At the PET-OMat-S (machine-learned potential) level, the (110) surface of MoReS2Te2 in Imm2 (5.0 Å film) shows a specific surface energy of 0.55 J m-2.